First-principles data

compound, symmetry, system, method, remark, net magnetization [μ_B/atom]
Ir4Rh5Ni, P4/mmm, "(110) surface, 7.6 Å film", r2SCAN, -, 0.2
C2CrNb, P4/mmm, -, PBEsol, -, 0.4
Co4Ir, I4/m, "(110)-oriented surface, 7.9 Å film", r2SCAN, -, 1.8
AlMnPt2, P4/mmm, "(110)-oriented surface, 12.1 Å film", HSE06, not the ground state, 1.1
Co2Pt, I4/mmm, "(110) surface, 3.7 Å film", BEEF-vdW, -, 1.4
AuNi2Pt3, P4/mmm, "(110)-oriented surface, 7.7 Å film", LDA, -, 0.4
2H-VS2, P63/mmc, "sheet, 3 layers", LDA, -, 0.0
BaCaIr2O8, C2, -, r2SCAN, -, 0.2
FePt2Ni, I-4m2, "(100) surface, 5.6 Å film", HISS, -, 1.3
BaCaFeN2, C2/m, "(010) surface, 4.9 Å film", PBEsol+SOC, not the ground state, 0.4
Mn5Ni, P-62m, "(10-10)-oriented surface, 7.4 Å film", PBEsol, doubtful, 0.9
Mn3Al, Pm-3m, -, PBEsol, -, 1.1